DFT results

At the r²SCAN level, an O atom (bonded to 2 In and 1 Ga; 3.78 Å from the defect) at an O vacancy (charge 0; the missing O was bonded to 1 Ga and 3 Zn; nearest metals Ga at 1.6 Å, Zn at 1.8 Å, Zn at 1.8 Å, Zn at 3.1 Å and Ga at 3.4 Å) in a-InGaZnO₄ (cooling rate 3 K/ps) (remark: not checked against measurements; a learned potential made the glass; with the core hole its sign may differ) shows an initial-state O 1s binding-energy shift (relative to its element's mean in the defect-free film) of 0.19 eV and an initial-state O 1s binding-energy shift (relative to the same atom without the defect) of -0.06 eV.
At the r²SCAN level, an O atom (bonded to 2 In and 1 Ga; 3.05 Å from the defect) at interstitial H (charge +1; as a hydroxyl; nearest metals In at 2.7 Å, In at 2.7 Å, In at 2.8 Å, In at 3.2 Å and Ga at 3.4 Å) in In-Ga-Zn oxide (amorphous, 2:1:1 metal atomic ratio) (remark: not checked against measurements; a learned potential made the glass; without the cell's charged background, about 0.2 eV higher per unit of positive charge; with the core hole its sign may differ) shows an initial-state O 1s binding-energy shift (relative to its element's mean in the defect-free film) of 0.30 eV and an initial-state O 1s binding-energy shift (relative to the same atom without the defect) of 0.01 eV.
At the r²SCAN level, an O atom (bonded to 3 In and 1 Zn; 3.81 Å from the defect) at an O vacancy holding two H (charge +2; as one H on metal and a hydroxyl; the missing O was bonded to 3 In; nearest metals In at 1.8 Å, In at 2.3 Å, In at 2.3 Å, In at 3.2 Å and In at 3.6 Å) in amorphous In-Ga-Zn oxide (In:Ga:Zn = 10:1:1) (remark: not checked against measurements; a learned potential made the glass; without the cell's charged background, about 0.2 eV higher per unit of positive charge; with the core hole its sign may differ) shows an initial-state O 1s binding-energy shift (relative to its element's mean in the defect-free film) of 0.09 eV and an initial-state O 1s binding-energy shift (relative to the same atom without the defect) of 0.06 eV.
At the r²SCAN level, an O atom (bonded to 3 In and 1 Zn; 2.80 Å from the defect) at an O vacancy holding one H (charge +1; as H on metal; the missing O was bonded to 3 In and 1 Zn; nearest metals In at 2.0 Å, In at 2.2 Å, Zn at 2.2 Å, In at 2.7 Å and In at 3.5 Å) in In-Ga-Zn oxide (amorphous, 5:1:3 metal atomic ratio) (remark: not checked against measurements; a learned potential made the glass; without the cell's charged background, about 0.2 eV higher per unit of positive charge; with the core hole its sign may differ) shows an initial-state O 1s binding-energy shift (relative to its element's mean in the defect-free film) of 0.32 eV and an initial-state O 1s binding-energy shift (relative to the same atom without the defect) of 0.24 eV.